{"formula": "Na2AcInS4", "sg": "Imma", "xc": "r²SCAN", "avg. Bader charge (Na) [e]": 0.86, "avg. Bader charge (In) [e]": 1.42, "avg. Bader charge (Ac) [e]": 2.06, "avg. Bader charge (S) [e]": -1.30}
{"formula": "RbUTaS6", "sg": "P312", "xc": "r2SCAN+rVV10", "avg. Bader charge (Rb) [e]": 0.86, "avg. Bader charge (U) [e]": 2.18, "avg. Bader charge (Ta) [e]": 2.23, "avg. Bader charge (S) [e]": -0.88}
{"formula": "CaY5Ru4", "sg": "P4/mmm", "xc": "r²SCAN", "avg. Bader charge (Ca) [e]": 0.92, "avg. Bader charge (Y) [e]": 1.32, "avg. Bader charge (Ru) [e]": -1.75}
{"formula": "ordered Hf0.5Zr0.5Ga", "sg": "Amm2, orthorhombic", "xc": "r²SCAN", "avg. Bader charge (Hf) [e]": 1.34, "avg. Bader charge (Zr) [e]": 1.38, "avg. Bader charge (Ga) [e]": -1.36}
{"formula": "Ag1 Sc1 Te3", "sg": "P21/m, monoclinic", "xc": "r2SCAN+rVV10", "avg. Bader charge (Ag) [e]": 0.18, "avg. Bader charge (Sc) [e]": 1.65, "avg. Bader charge (Te) [e]": -0.61}
{"formula": "BaPdO3", "sg": "R-3m", "xc": "r²SCAN", "avg. Bader charge (Ba) [e]": 1.63, "avg. Bader charge (Pd) [e]": 1.44, "avg. Bader charge (O) [e]": -1.02}
{"formula": "CaLaAgSe3", "sg": "P21/m", "xc": "r2SCAN+rVV10", "avg. Bader charge (Ag) [e]": 0.12, "avg. Bader charge (Ca) [e]": 1.54, "avg. Bader charge (La) [e]": 1.82, "avg. Bader charge (Se) [e]": -1.16}
{"formula": "In1 Ir1 Rh1 Ti1", "sg": "I-4m2, tetragonal", "xc": "r²SCAN", "avg. Bader charge (Ti) [e]": 1.56, "avg. Bader charge (Rh) [e]": -0.80, "avg. Bader charge (Ir) [e]": -1.35, "avg. Bader charge (In) [e]": 0.60}